Calculations on InP:S (F-43m, N_S = 7.3×10²⁰ cm⁻³, 3.7% of P sites) (periodic array of neutral dopants, at the undoped r2SCAN+rVV10 lattice, no spin-orbit coupling) with r²SCAN (remark: not checked against measurements) yield a rigid-band Fermi level above the CBM of the pristine host at the same electron density of 0.949 eV and an electronic density of states at EF from the undoped band structure, rigidly filled with the same number of conduction electrons of 4.5e+21 per eV per cm³.

With r²SCAN, we obtain for the Si_{Al}–Va_{Al} complex in AlN (in the lowest form on its migration path) (remark: a rival form or path lies close; not checked against measurements) a relaxation volume of the defect with charge -2, electron chemical potential at the VBM of 1.7 Å3 and a relaxation volume for q = -2, EF at the CBM of -11.8 Å3.

Calculations on Heusler Pd2ScAl (Fm-3m) with r2SCAN + Boltzmann transport (remark: this method missed its lab check; the phonons aren't converged; the lattice has imaginary phonons at 295 K in one or more functionals) yield a carrier mean free path of the electrons at 295 K, as the ρλ product over the electron-phonon resistivity of 4.58 nm and a current-weighted electron MFP at 295 K of 5.42 nm.

With r2SCAN with semicore states, we obtain for an O atom (bonded to 3 In and 1 Zn at 1.94 to 2.18 Å) in a-InGaZnO4 (low density, 5.53 g/cc) (defect-free, quenched sample 8) (remark: such values missed their lab check; a learned potential made the glass) an oxygen-17 quadrupolar coupling C_Q of -2.36 MHz.

With ωB97M-V//ωB97X-D3(BJ), we obtain for the GeCl(OH)2⁺ + Cl + 2e⁻ channel in electron ionization of gaseous GeCl2(OH)2 (remark: not checked against measurements) a thermochemical reaction threshold ΔE(0 K) of 11.95 eV.

Calculations on Al migration by the vacancy mechanism in TaN (P-6m2) (on Ta's site, paired with a vacancy of Ta) with RPBE on r2SCAN geometries (remark: the same calculation in r2SCAN missed its lab check; a structure wasn't relaxed in its final electronic state) yield an extrinsic diffusion activation energy (fixed vacancy concentration) of 2.67 eV.

Calculations on the etch step (*Si)2(*SiH)SiH + HF(g) + H2O(g) → (*Si)2(*SiH)SiF + H2(g) + H2O(g) (HF replacing H, with H2O as the proton's relay) on Si(100)-(2×1), with one H on each dimer atom (1.18 nm² cell) with r2SCAN+rVV10 yield a r(Si-F) at the TS, bond formed of 1.80 Å, a r(O-H) at the TS, bond formed of 1.01 Å, a H-H distance at the transition state (a bond that the reaction forms) of 1.12 Å, a fluorine-hydrogen distance in the transition-state geometry, for the bond that breaks of 1.61 Å, an oxygen-hydrogen distance in the transition-state geometry, for the bond that breaks of 1.14 Å and a silicon-hydrogen distance in the transition-state geometry, for the bond that breaks of 1.62 Å.

With r²SCAN, we obtain for the N_{O}–Sr_{Hf} complex in polar orthorhombic HfO2 (Pca2_1) (charge 0, at a 3-fold site of O, C1 symmetry, atom: the defect's N, with 1 O, 3 Hf and 1 Sr as neighbours) a maximum eigenvalue of the atom's 3×3 on-site Hessian block (all other atoms frozen) of 30.6 eV/Å², an intermediate principal value of the onsite force-constant tensor Φii (all other atoms clamped) of 19.6 eV/Å² and a smallest eigenvalue of the on-site force-constant matrix with all other atoms held fixed of 6.29 eV/Å².

Calculations on CH3C(CH)C(CH)CH3 adsorbed on Ru(10-11) with rev-vdW-DF2 (remark: this method missed its lab check) yield a formation energy relative to CH4(g) and H2(g) of 3.40 eV.

With r2SCAN-D4//ωB97X-D3(BJ), we obtain for the gas-phase dissociative electron attachment e⁻ + BCl2(SMe) → BCl(SMe)⁻ + Cl (remark: not checked against measurements) a thermochemical reaction threshold ΔE(0 K) of 4.07 eV.

With r²SCAN, we obtain for H_{i} in AlV2C (P6_3/mmc) (another low site, H next to 1 Al and 3 V, 1.53 Å from the nearest ideal Al site) a H Bader charge of -0.88 e and a hydrogen atomic volume V from Bader partitioning of 5.6 Å3.

Calculations on the reaction Ru(tmm)(CO)3 → Ru(tmm)(CO)2* + CO* (Ru(tmm)(CO)3 = tricarbonyl(trimethylenemethane)ruthenium) at a full inhibitor layer of 3-hexyne (bound by hexyne → C6H9* + H*; 2.6 per nm²), less one molecule per cell, on bare TiSi2 (C54) (001) (1.57 nm² cell, gas at 10 Pa) with transition-state theory on r2SCAN+rVV10 (remark: not checked against measurements; other bonds change too; the product can fall back, so it assumes a further step that takes 1 s; the slab has a lower form; with estimated vibrations) yield a log10 of the net turnover frequency in s⁻¹ at 150 °C, neglecting competing reactions of 2.3, a log10 of the net turnover frequency in s⁻¹ at 250 °C, neglecting competing reactions of -1.1 and a log10 of the net turnover frequency in s⁻¹ at 350 °C, neglecting competing reactions of -3.3.

With optB88-vdW//r2SCAN+rVV10, we obtain for MoO2Cl2 adsorbed on a full inhibitor layer of diethyl sulfide (bound by Et2S → C2H5S* + C2H5*; 2.6 per nm²), less one molecule per cell, on clean (110) facet of Mo (1.54 nm² cell) (remark: not checked against measurements; the reference layer relaxed to a lower form) an adsorption energy of the intact molecule, negative when bound of -4.13 eV.

Calculations on the reaction O-SiH2I* + H2O → O-SiH2(OH)* + HI (co-reactant's ligand exchange; following O-H* + SiH2I2 → O-SiH2I* + HI; the grafted Si is bonded to one O of the surface) on α-cristobalite SiO2(101) terminated by 4.9 non-geminal single silanol groups per nm² (1.63 nm² cell) with HSE06-D3(BJ)//r2SCAN+rVV10 (remark: r2SCAN+rVV10 missed its lab check on barriers; the saddle covers only part of the step) yield an Ea (relative to the adsorbed state) of 0.60 eV, an energy of the transition state above the separated reactants of -0.12 eV and a reverse barrier from an intermediate of 0.75 eV.

Calculations on a surface O atom (bonded to H and Al, and to Mo of the adsorbate; 0.5 Å below the adsorbate-free surface's top heavy atom) beside reacted Mo(NMe2)4 (turned into C8H25MoN4 (with H from the slab, on O)) on amorphous Al2O3 with a surface OH density of 7.2 nm⁻² (coverage 0.90 per nm²) with PBEsol ΔSCF on r2SCAN+rVV10 geometries (remark: its lab check passed, but had no case like this; one small patch, and a learned potential made the glass; the surface is metastable, as it has a lower form; other products may be lower) yield an O 1s core-level binding energy (CLBE, from the surface's pre-adsorption vacuum level, aligned to one measured peak) of 536.83 eV and an O 1s BE shift from the substrate signal of 0.78 eV.

Calculations on the gas-phase dissociative ionization e⁻ + GaCl2(StBu) → GaCl2⁺ + StBu + 2 e⁻ with B2GP-PLYP-D3(BJ)//ωB97X-D3(BJ) (remark: not checked against measurements) yield a thermochemical reaction threshold ΔE(0 K) of 11.50 eV.

With RPBE on rescaled rev-vdW-DF2 geometries, we obtain for H migration toward the Sc-terminated (010) face of ScSi from below (axes c < a < b, 1.7 H atoms/nm², from its most stable site 2.15 to 4.3 Å deep to that up to 2.15 Å deep) (remark: not checked against measurements; run without spin, though it may be magnetic) an effective barrier for the overall process, ZPE not included of 0.87 eV.

Calculations on gaseous Mo(NH2) (name: amidomolybdenum) with ωB97M-V//ωB97X-D3(BJ) yield a Mo 5s AO contribution to the excess-electron MO (optimized anion) of 85 %, a Mo 4d AO contribution to the excess-electron MO (optimized anion) of 4 %, a weight of the relaxed anion's excess-electron orbital outside the span of the occupied free-atom shells of 9 % and a √⟨r²⟩ of the excess-electron orbital at the anion's equilibrium structure of 2.9 Å.

Calculations on boron interstitial migration in AlCo (Pm-3m) (under 1 bar each of B2H6 and H2, as if the solution stayed dilute and no compound formed) with r2SCAN+rVV10 + harmonic transition-state theory on rescaled r2SCAN geometries and vibrations (remark: not checked against measurements; run without spin, though r2SCAN would give the crystal moments) yield a log10 permeability in atoms/(m·s) at 100 °C of -28.8, a log10 permeability in atoms/(m·s) at 400 °C of -3.6 and a log10 permeability in atoms/(m·s) at 800 °C of 8.2.

With ωB97X-D3(BJ), we obtain for the gas-phase ZnCl2 + Al(CH3)3 ligand-exchange product complex before dissociation into Zn(CH3)Cl and Al(CH3)2Cl (singlet) a ΔS with respect to the free reactants at 298 K and 1 bar of -143.9 J/(mol K), a length of the additional Cl-Al bond between the two reactants of 2.30 Å, a MBO(Cl–Al) for the additional bond between reactants 1 and 2 of 0.60 and a net Hirshfeld charge on the first reactant moiety of 0.16 e.

With r2SCAN-D4//ωB97X-D3(BJ), we obtain for the gas-phase dissociative ionization e⁻ + GaCl2(NMe2) → GaCl2⁺ + NMe2 + 2 e⁻ (remark: not checked against measurements) a thermochemical reaction threshold ΔE(0 K) of 11.17 eV.

With ωB97M-V//ωB97X-D3(BJ), we obtain for the gas-phase dissociation SiMe(CF3)⁺ → SiMe + CF3⁺ (remark: not checked against measurements) an energy of dissociation at 0 K of 3.29 eV.

With r²SCAN, we obtain for N_{i} in c-BN (charge -1, D2d symmetry) a d(N–N) at the defect of 1.310 Å and a total spin magnetic moment of 0 μ_B.

Calculations on W_{Si} in 4H-SiC (4H polytype, quasi-cubic (k) Si site, neutral, 2 unpaired electrons, averaged over directions) with r2SCAN + T-matrix and Boltzmann transport (remark: this method missed its lab check; leaves out scattering by the defect's spin or reorientation; rough, as it's largely extrapolated to long waves) yield a kL (300 K, defect conc. 1e21 cm⁻³) of 38.2 W/m-K.